Calculated properties

According to r2SCAN+U, Mn1 Ni2 O24 P6 Ti3 (space group R3) has a volume dependence of the magnetic moment, ∂ln m/∂ln V of 0.00 and a hydrostatic bulk modulus of 132 GPa.